* twofold-coordinated O with a dangling bond (bonded to two Al) near the a-Al$_{2}$O$_{3}$/monolayer-MoS$_{2}$ interface, 1.2 Å into the amorphous Al2O3 from interface 1: r2SCAN+rVV10 (remark: one site in one model; shallow levels aren't counted) thermodynamically stable charge state for a Fermi energy at the VBM of single-layer MoS$_{2}$ 0.00 e, thermodynamically stable charge state q at E$_{F}$ = E$_{c}$ of monolayer MoS$_{2}$ -1 e